An In atom (with a share of the trapped electrons; neighbours O at 2.24, 2.32, 2.33 and 2.45 Å; nearest metal Ga at 3.06 Å; 3.96 Å from the defect) at an O vacancy holding one H (charge -1; as H on metal; the missing O was bonded to 2 In and 1 Ga; nearest metals Ga at 2.1 Å, Ga at 2.3 Å, In at 2.6 Å, In at 2.8 Å and In at 3.5 Å) in amorphous InGaZnO4 was studied in r2SCAN ΔSCF (remark: not checked against measurements; a learned potential made the glass; it may ionize in a larger cell; metals trap two of the electrons, and in HSE06 such forms are almost never as stable as charge +1; without the cell's charged background, about 0.2 eV higher per unit of positive charge), where its In 3d chemical shift in binding energy, referenced to the average of all In sites in the defect-free film equals -1.02 eV.